Task: estimate the r²SCAN result for KLiAgF6 (C2, #5).
Answer: ΔE_f -1.98 eV per atom

Q: What does HSE06 give for Cs4La3PuO8 (R-3m, #166)?
A: The theoretical bandgap energy is 1.50 eV.

Q: What does r²SCAN give for Fe5Zn2Al (I4/mmm, #139)?
A: The electronic density of states at the Fermi level N(E_F) is 0.42 per eV per atom.

Q: What does r²SCAN give for Sr2Mg15In2 (R-3m, #166)?
A: The reflectivity (450 nm) is 81 %, the reflectivity (550 nm) is 81 %, the reflectivity (633 nm) is 80 % and the reflectivity (650 nm) is 80 %.

Q: What does r²SCAN give for SrMg2GeSi (I4mm, #107)?
A: The reflectivity (450 nm) is 46 %, the reflectivity (550 nm) is 51 %, the reflectivity (633 nm) is 49 % and the reflectivity (650 nm) is 48 %.

Task: estimate the HSE06 result for Cu2MgAlSe4 (I-42m, #121).
Answer: theoretical bandgap energy 0.00 eV

Task: estimate the r²SCAN+U result for BaCr2(SeO3)4 (P-1, #2).
Answer: electron occupation of the 2p subshell per oxygen atom 4.9 and occupied O 2p band centre relative to the VBM -3.23 eV

Task: estimate the r²SCAN+rVV10 result for C10H11CoNO8 (P21).
Answer: C46 3.9 GPa